{"compound": "clean (100) facet of the cubic polymorph of TaN (distorted structure)", "system": "C atom (bonded to O and 2 C) of intact adsorbed hexafluoroacetylacetone (enol), coverage 0.65 per nm²", "method": "PBEsol ΔSCF on r²SCAN+rVV10 geometries", "remark": "its lab check passed, but had no case like this; the thin slab distorts; the surface is metastable, as it has a lower form; the slab is probably too thin, so it may be 0.4 eV off", "C 1s core-level binding energy relative to EF (calibrated against one experimental peak) [eV]": 286.50}
{"compound": "otherwise H-covered Si(001)-2×1", "system": "reaction SiH2Cl2(g) → SiHCl2* + H* (dissociative adsorption; SiHCl2 goes to the Ge atom and H to the Si atom) at the two atoms of one dimer (bare Si and bare Ge), 2.36 nm² cell", "method": "r²SCAN+rVV10", "new Si-Ge bond length in the product [Å]": 2.36, "new H-Si bond length in the product [Å]": 1.49}
{"compound": "Rh substituted at the Ni position in non-crystalline Ni60Nb40", "system": "mean over sites", "method": "DFT-r2SCAN", "remark": "this method missed its lab check; a learned potential made the glass; only 2 sites gave a value; sites were chosen for an easy hop of the host's atom", "vacancy-hop activation energy relative to Ni self-diffusion (migration barrier difference minus binding energy) [eV]": -0.15}
{"compound": "[Cu(H2O)6]²⁺ + C2H3N ⇌ [Cu(C2H3N)(H2O)5]²⁺ + H2O in water", "system": "ligand, in any protonation state: acetonitrile", "method": "PBE0-D3(BJ)/SMD//B3LYP-D4 with no outer waters", "remark": "the same calculation in ωB97M-V/SMD missed its lab check; the method's mean absolute error on like measurements is 8.8 log units", "log10 of the complex formation constant at 25 °C": 0.8}
{"compound": "SiH2Cl2 adsorption on the pristine TiN(111) slab with Ti termination", "system": "coverage 1.08 per nm², intact", "method": "r²SCAN+rVV10", "remark": "the slab's magnetism is unchecked; the slab's magnetism is probably much exaggerated; at best metastable, as a reacted form is lower in r2SCAN+rVV10", "slab deformation energy [eV]": 0.05, "molecular deformation energy on adsorption [eV]": 2.59, "interaction energy of adsorbate and substrate frozen in their adsorbed geometries [eV]": -5.81, "nonlocal dispersion component of E_ads [eV]": -0.37, "zero-point vibrational energy difference upon adsorption [eV]": -0.07, "highest adsorbate harmonic frequency [cm-1]": 1444}
{"compound": "a-TiO2 with a surface OH coverage of 4.1 per nm²", "system": "reaction O-H* + MoOF4 → O-MoOF3* + HF, 1.46 nm² cell, gas at 10 Pa", "method": "transition-state theory on ωB97M-V//r²SCAN+rVV10", "remark": "r2SCAN+rVV10 missed its lab check on sticking probabilities; one patch of a glass that a learned potential made", "log10 of net reaction events per site per second at 150 °C, disregarding competing reactions": 4.2, "log10 of net reaction events per site per second at 250 °C, disregarding competing reactions": 4.2, "log10 of net reaction events per site per second at 350 °C, disregarding competing reactions": 3.9, "log10 of net reaction events per site per second at 450 °C, disregarding competing reactions": 3.4}
{"compound": "amorphous indium gallium zinc oxide with an atomic ratio of In:Ga:Zn = 5:1:6", "system": "O atom (bonded to 4 In and 1 Ga; to 3 In and 1 Ga without the defect; 3.37 Å from the defect) at interstitial H (charge -1; as H on metal; nearest metals Zn at 1.6 Å, In at 2.0 Å, Zn at 3.0 Å, Ga at 3.1 Å and Zn at 3.2 Å)", "method": "DFT-r2SCAN", "remark": "such values missed their lab check; a learned potential made the glass; usually not the lowest form at this charge", "¹⁷O quadrupolar coupling constant C_Q [MHz]": 3.10, "EFG asymmetry parameter η": 0.66}
{"compound": "gaseous TiCl4(thf)", "system": "thf: tetrahydrofuran", "method": "PBE0-D3(BJ)", "μ [D]": 6.11, "E_HOMO [eV]": -8.53, "calculated HOMO-LUMO separation [eV]": 5.27, "zero point energy [kJ/mol]": 329.2, "standard molar entropy S°_m(298 K) [J/(mol K)]": 487, "calculated harmonic wavenumber of the strongest IR absorption band [cm-1]": 435}
{"compound": "In2O3 (Ia-3) with Ga on 6.25% of the In sites (1.9×10²¹ cm⁻³)", "system": "periodic array of neutral dopants, site beside 6 O, at the undoped r2SCAN lattice, site symmetry -3, no spin-orbit coupling", "method": "DFT-r2SCAN", "remark": "not checked against measurements; another form is close in energy, and other methods may prefer it", "number of free charge carriers in the host bands per impurity atom": 0.00}
{"compound": "hydroxylated α-cristobalite SiO2(101) (single silanols, 4.9 OH/nm²)", "system": "C atom (in C7H15N2, which has no bond to the surface; bonded to H and 2 C) of reacted N,N'-dimethyl-2,4-pentanediimine (enamine) (turned into C7H15N2 (with H from the slab, with no bond to the surface)), coverage 0.61 per nm²", "method": "r²SCAN on r²SCAN+rVV10 geometries", "remark": "other products may be lower", "ground-state partial charge on C from Bader analysis [e]": 0.10, "Bader charge on core-ionised C, counting the hole's positive charge [e]": -1.27, "Bader electron gain ΔN of the adsorbate in response to core ionization (overestimates the transferred charge)": 0.07}
{"compound": "a-HfO2 with a surface OH coverage of 6.7 per nm²", "system": "reaction O-H* + HfCp2Cl2 → O-Hf(C5H5)Cl2* + CpH (HfCp2Cl2 = dichlorobis(cyclopentadienyl)hafnium) at a full inhibitor layer of (dimethylamino)trimethylsilane (bound by SiMe3(NMe2) + H* → SiC3H9* + C2H7N; 2.5 per nm²), 1.19 nm² cell", "method": "ωB97M-V//r²SCAN+rVV10", "remark": "not checked against measurements; one patch of a glass that a learned potential made; other bonds change too", "reaction energy with the products still adsorbed, referenced to the separated reactants [eV]": 0.98, "net reaction energy with reactants and products at infinite separation [eV]": 0.90}
{"compound": "non-crystalline InGaZnO4", "system": "O atom (neighbours Ga at 1.85 Å (which has 3 O), Ga at 1.90 Å (4 O), In at 2.19 Å (5 O); 3.07 Å from the defect) at an O vacancy (charge +1; the missing O was bonded to 1 In, 1 Ga and 2 Zn; nearest metals Ga at 1.9 Å, Zn at 2.2 Å, Zn at 2.3 Å, In at 2.5 Å and Zn at 3.3 Å)", "method": "DFT-r2SCAN", "remark": "not checked against measurements; a learned potential made the glass; it may ionize in a larger cell; this form is never the stable one in HSE06", "¹⁷O a_iso [MHz]": -68.2, "¹⁷O hyperfine tensor eigenvalue closest to zero [MHz]": -60.6, "principal value of A(¹⁷O) with the second-largest magnitude [MHz]": -60.7, "principal ¹⁷O HFCC (largest in magnitude) [MHz]": -83.2}
{"compound": "bare Rh(111)", "system": "C atom (bonded to F, and to 3 Rh of the surface) of intact adsorbed CF, coverage 1.01 per nm²", "method": "RPBE ΔSCF on r²SCAN+rVV10 geometries", "remark": "its lab check passed, but had no case like this", "C 1s core-level binding energy relative to EF (calibrated against one experimental peak) [eV]": 285.43}
{"compound": "Si(111), with one OH on each top Si atom", "system": "etch step (*Si)3Si(OH) + HF(g) → (*Si)3SiF + H2O(g) (HF replacing OH), 1.15 nm² cell", "method": "transition-state theory on HSE06-D3(BJ)//r²SCAN+rVV10", "remark": "r2SCAN+rVV10 missed its lab check on barriers", "log10(rate/s⁻¹) per free site, from the gas at 1 Torr and 250 °C": -0.5, "log10(rate/s⁻¹) per free site, from the gas at 1 Torr and 600 °C": 0.4, "lg(k/s⁻¹) at 25 °C, reactant already adsorbed": -3.2, "lg(k/s⁻¹) at 250 °C, reactant already adsorbed": 3.5, "lg(k/s⁻¹) at 600 °C, reactant already adsorbed": 7.0}
{"compound": "bare NiAl(110)", "system": "O atom (bonded to C, and to Al of the surface; one of 2 alike) of intact adsorbed Mo(CO)6, coverage 1.08 per nm²", "method": "PBEsol ΔSCF on r²SCAN+rVV10 geometries", "remark": "not checked against measurements; at best metastable, as a reacted form is lower", "chemical shift ΔEb of the O 1s photoelectron line against C-bonded O in Mo hexacarbonyl vapour, on adding the substrate's work function before adsorption [eV]": -3.21}
{"compound": "polar orthorhombic (Pca21) ZrO2 with Al on 6.25% of the cation sites and compensating vacancies on 1.56% of the O sites", "system": "(001) film at -2% biaxial strain, one quasi-random Zr30Al2O63 cell, uniform polarization reversal through the tetragonal structure", "method": "r²SCAN+rVV10", "anion switching displacement relative to the cations (mean) [Å]": 0.504, "effective charge of an anion over its travel [e]": -2.06}
{"compound": "a regular Ge-Ge bond near the interface of nitrided GeO2 on Ge(001)", "system": "1.1 Å into the Ge from interface 2, total charge 0, reaction: Ge-Ge + H2 → Ge-H + H-Ge", "method": "HSE06 + transition-state theory with a kT/h prefactor", "remark": "one path at one site in one model; not checked against measurements", "common logarithm of the forward rate coefficient in s⁻¹, with zero-point correction, at 125 °C": -20.0, "common logarithm of the forward rate coefficient in s⁻¹, with zero-point correction, at 400 °C": -6.3, "zero-point-corrected log10 of the reverse reaction rate in s⁻¹ at 125 °C": -9.0, "zero-point-corrected log10 of the reverse reaction rate in s⁻¹ at 400 °C": 0.2}
{"compound": "gaseous SiMe2I2", "system": "name: diiododimethylsilane", "method": "CCSD(T)//ωB97X-D3(BJ)", "remark": "not checked against measurements", "vertical IP [eV]": 9.21, "IE_ad (rearranged cation structure) [eV]": 8.89, "adiabatic electron affinity Eea [eV]": 0.75, "E(neutral) − E(anion) at the anion's equilibrium geometry [eV]": 2.11}
{"compound": "amorphous indium gallium oxide with an atomic In:Ga ratio of 1:1", "system": "In atom (bonded to 4 O; to 5 O without the defect; 3.63 Å from the defect) at interstitial H (charge +1; as a hydroxyl; nearest metals Ga at 2.4 Å, In at 2.7 Å, Ga at 3.0 Å, Ga at 3.0 Å and In at 3.1 Å)", "method": "LAK on r²SCAN geometries", "remark": "such values missed their lab check, which had only other elements; a learned potential made the glass; the sign means little, as η is near 1", "indium-115 quadrupolar coupling C_Q [MHz]": -272}
{"compound": "SiO2/GaN system (polar GaN orientations)", "system": "Si atom (bonded to 4 O at 1.59 to 1.76 Å; 1.8 Å from the defect's centre; 4.3 Å into the amorphous SiO2 from the interface at the Ga face (0001) of GaN) at an O vacancy (charge +2; 4.4 Å into the amorphous SiO2 from the interface at the Ga face (0001) of GaN) in a stack", "method": "HSE06 ΔSCF", "remark": "atoms' shifts narrowly missed their lab check; one small model of the interface; includes a wider rearrangement of the stack; atoms move off their sites; the defect has rebonded away from its first site; the frozen core made Si's shifts 12% too large in test molecules", "ΔBE(Si 2p) vs. the interior mean of defect-free amorphous SiO2 [eV]": 1.27}
{"compound": "bare Co(0001)", "system": "surface Co atom (bonded to H and 9 Co; level with the adsorbate-free surface's top heavy atom; one of 2 alike) beside reacted MeSH (split into CH3S (on Co) and H (on Co)), coverage 1.19 per nm²", "method": "RPBE ΔSCF on r²SCAN+rVV10 geometries", "remark": "its lab check passed, but had no case like this; other products may be lower; about the mean of a spin-split line", "binding energy offset of the cobalt 2p3/2 photoemission peak from the substrate's own peak [eV]": -0.13}
{"compound": "RuSi", "space_group": "Pm-3m, #221", "system": "complex of one Si atom on an Ru site and one Ru vacancy", "method": "RPBE + transition-state theory with r²SCAN vibrations", "remark": "the same calculation in r2SCAN missed its lab check on diffusion in compounds; may depend on the cell's size", "log10 of the defect diffusion coefficient in cm²/s at 300 °C": -22.2}
{"compound": "fivefold site of ScF3(100)", "system": "reaction Sc* + F* + SiBr4(g) → ScBr* + SiFBr3(g) at a top Sc atom (originally bonded to 5 F), 1.62 nm² cell", "method": "HSE06-D3(BJ)//r²SCAN+rVV10", "remark": "not checked against measurements", "ligand uptake energy (negative = exothermic) [eV]": -0.48}
{"compound": "gas-phase dissociative electron attachment e⁻ + InMe3 → InMe2 + CH3⁻", "method": "B2GP-PLYP-D3(BJ)//ωB97X-D3(BJ)", "remark": "not checked against measurements", "reaction threshold energy from thermochemistry at 0 K [eV]": 2.67}